MACE-MPA-0 (machine-learned potential) predicts that RuCo2Ag [P3m1] has a ΔE_f of 0.31 eV atom⁻¹.

PBEsol gives CsLiH4N2 [Pm] a ΔE_f of -0.41 eV atom⁻¹.

SCAN+rVV10 predicts that Sr2Nb2O7 [C2/m] (remark: doubtful: it includes the strain energy of another functional's geometry) has a ΔE_f of -3.21 eV atom⁻¹.

PET-OMAD-S (machine-learned potential) predicts that Zn2Cd3S3Te2 [C2] has a ΔE_f of -0.55 eV atom⁻¹.

PET-OMat-S (machine-learned potential) gives PbGa2Te4 [Cccm] a ΔE_f of -0.34 eV atom⁻¹.

LDA predicts that K2MgBrClI2 [Immm] has a ΔE_f of -1.84 eV atom⁻¹.

PBEsol predicts that BaMgYWO6 [Cm] has a ΔE_f of -2.70 eV atom⁻¹.

MS-PBEl predicts that MgP2 [Pna21] has a ΔE_f of -0.45 eV atom⁻¹.

PBEsol predicts that Cd4Hg2S3TeSe2 [Cm] has a ΔE_f of -0.41 eV atom⁻¹.

PET-OMat-S (machine-learned potential) gives Rb2SrIn [P4/mmm] a ΔE_f of 0.14 eV atom⁻¹.

In the lab, La2S3 (phase not stated) shows a formation enthalpy of -1284 kJ/mol, or -2.662 eV/atom (298 K). LDA gives La2S3 [C2/m] (remark: doubtful: it includes the strain energy of another functional's geometry) a ΔE_f of -2.14 eV atom⁻¹.

HSE06 gives Mo3W2Al [P4/mmm] a ΔE_f of 0.02 eV atom⁻¹.

PBEsol predicts that WTa2S5Te [P3m1] (remark: doubtful: it includes the strain energy of another functional's geometry) has a ΔE_f of -0.91 eV atom⁻¹.

PBEsol predicts that RuRhCdSn [F-43m] has a ΔE_f of -0.15 eV atom⁻¹.

vdW-DF3-opt1 predicts that CaAlF6 [Fm-3m] has a ΔE_f of -3.27 eV atom⁻¹.

PBEsol predicts that AlLaCu [P4/nmm] has a ΔE_f of -0.32 eV atom⁻¹.

When BP (F-43m) is measured, the formation enthalpy is -27.6 kcal/mol (cubic, 298 K). PBEsol predicts that zinc blende BP has a ΔE_f of -0.44 eV atom⁻¹.

r2SCAN predicts that Ba2GeS2Se2 [P21/m] has a ΔE_f of -1.68 eV atom⁻¹.

HSE06 predicts that In6Bi2SbTe2Se [Cm] has a ΔE_f of -0.20 eV atom⁻¹.

LAK predicts that ScZr2Zn6 [P6/mmm] (remark: doubtful: it includes the strain energy of another functional's geometry) has a ΔE_f of -0.32 eV atom⁻¹.

PBEsol gives CdMgSSe [Cm] a ΔE_f of -0.96 eV atom⁻¹.

HSE06 predicts that ZnCd3SeS2Te [Cm] has a ΔE_f of -0.70 eV atom⁻¹.

r²SCAN+D3(BJ)-ATM gives PdMg5 [P-62m] a ΔE_f of -0.23 eV atom⁻¹.

HSE06 predicts that RbK2Cl3 [P-3m1] has a ΔE_f of -2.06 eV atom⁻¹.

LDA predicts that CdZn3Se3Te [Pmm2] has a ΔE_f of -0.56 eV atom⁻¹.

PBEsol predicts that Sc2SnSe [R-3m] has a ΔE_f of -1.15 eV atom⁻¹.

MS2 predicts that Ba2AlSi3 [Imm2] (remark: doubtful: it includes the strain energy of another functional's geometry) has a ΔE_f of -0.28 eV atom⁻¹.

MS1 gives Hg2Zn2S3Se [P3m1] (remark: doubtful: it includes the strain energy of another functional's geometry) a ΔE_f of -0.42 eV atom⁻¹.

LAK predicts that Hf2V3Rh [R-3m] (remark: doubtful: it includes the strain energy of another functional's geometry) has a ΔE_f of -0.36 eV atom⁻¹.

HSE06 gives SnGe2Si5 [R3m] (remark: doubtful: it includes the strain energy of another functional's geometry) a ΔE_f of 0.08 eV atom⁻¹.

PBEsol predicts that Al5P2As2Sb [R3m] has a ΔE_f of -0.39 eV atom⁻¹.

HSE06 gives Ti2PdN [R3m] a ΔE_f of -1.24 eV atom⁻¹.